Simulation summary

| Compound | Symmetry | Case | Functional | Result |
|---|---|---|---|---|
| monoclinic Nb₂As₄O₁₅ | #4 | - | hybrid DFT (HSE06) | theoretical E_g (direct) 5.48 eV |
| tetragonal Ag₂InGaTe₄ | #82 | (101) slab | band alignment in G0W0 (on r²SCAN's bands) | G₀W₀ ionization energy (IE) of the lowest-energy facet 5.86 eV; G0W0 electron affinity 4.68 eV |
| YFeW2O8 | P-1 | - | r²SCAN+U | ΔH_f -2.48 eV/atom |
| delafossite CuRhO2 | R-3m | - | hybrid DFT (HSE06) | theoretical E_g (direct) 3.00 eV |